Crystal, Symmetry, Case, Functional, Remark, Result, experiment
Fe2VO4, Pmma, -, r2SCAN, the magnetic order is undecided, net magnetization 0.00 μ_B/atom, "Fe2VO4 (spinel, Fd-3m): saturation moment per atom = 0.109 μB (4 K)"
vacancy-ordered double perovskite Rb2HfCl6, Fm-3m, -, r2SCAN, -, calculated E_gap 4.55 eV, -
TiNi2Si2, I4/mmm, -, r2SCAN+rVV10, -, Ni d-band mismatch vs. Pd (occupied states) 0.34 eV, -
Mn2Co3NiSi2, R3m, pair: Co Ni, "PET-OMATPES, in a cluster expansion on structures that the potential relaxed and DFT didn't", -, antisite fraction at 1000 K from an MLIP-based cluster expansion 75 %; ordering energy from an MLIP-based cluster expansion 2 meV per atom, -
SiAs2S5, P-421m, -, HSE06, -, calculated minimum direct band gap 3.25 eV, -
cubic Laves phase ThOs2, -, -, r2SCAN, -, G 26.9 GPa; Young's modulus (Y) 77.5 GPa, -
CsCl-type LaIn, Pm-3m, -, r2SCAN, -, G 22 GPa; Young's modulus (Y) 58 GPa, -
K2SnBr6, P2_1, -, r2SCAN+rVV10, -, cell volume per atom 33.2 Å³ per atom, -
MgSnN2, P4/mmm, -, r2SCAN, -, formation enthalpy -0.31 eV atom⁻¹, -
YSc2Hf6, C2/m, no spin, r2SCAN, -, ρ 9.77 g cm⁻³; cohesive energy 5.54 eV atom⁻¹; density of states at the Fermi level 0.848 per eV per atom, -
KBaTa2O6, Fm-3m, -, r2SCAN, -, ρ 7.97 g cm⁻³; cohesive energy 6.65 eV atom⁻¹; density of states at the Fermi level 0.176 per eV per atom, -
Mg3Ni4O8, R-3m, -, r2SCAN, -, largest site-resolved magnetic moment 1.65 Bohr magnetons; spontaneous magnetization 0.00 T; energy of the lowest non-ferromagnetic order relative to the ferromagnetic state -3 meV per magnetic atom, -